Calculated properties

Q: What does r2SCAN+rVV10 give for MoO2Cl2 adsorbed on a full inhibitor layer of CF3C2H4SH (bound by CF3C2H4SH + NH2* → C3H4SF3* + NH3; 3.4 per nm²), less one molecule per cell, on amorphous Si3N4 with 4.3 NH2 and 4.3 NH per nm² (1.16 nm² cell) (remark: one patch of a glass that a learned potential made; the reference layer relaxed to a lower form; the slab has a lower form)?
A: The closest O···H contact, O of the molecule to H of the surface is 2.02 Å, the closest Mo···N contact, Mo of the molecule to N of the surface is 2.36 Å, the z-position of the precursor Mo relative to the top heavy atom of the undisturbed layer is -2.1 Å and the Bader net charge of the adsorbate is -0.16 e.

Task: estimate the r2SCAN+rVV10 result for MoO2Cl2 adsorbed on a full inhibitor layer of pyridine (bound by pyridine → pyridine*; 2.1 per nm²) on OH-terminated amorphous SiO2 (4.1 OH nm⁻²) (1.45 nm² cell) (remark: one patch of a glass that a learned potential made; the slab has a lower form).
Answer: closest O···H contact, O of the molecule to H of the surface 1.82 Å, smallest separation between an Mo atom of the molecule and an N atom of an inhibitor 2.31 Å, z-position of the precursor Mo relative to the top heavy atom of the undisturbed layer -0.5 Å and Bader net charge of the adsorbate -0.17 e

Task: estimate the r2SCAN+rVV10 result for MoO2Cl2 adsorbed on a full inhibitor layer of trichloro(propyl)silane (bound by Si(nPr)Cl3 + H* → SiC3H7Cl2* + HCl; 2.7 per nm²) on amorphous Al2O3 with 7.2 OH per nm² (1.11 nm² cell) (remark: one patch of a glass that a learned potential made; the slab has a lower form).
Answer: closest O···H contact, O of the molecule to H of the surface 1.90 Å, z-position of the precursor Mo relative to the top heavy atom of the undisturbed layer -2.2 Å and Bader net charge of the adsorbate -0.02 e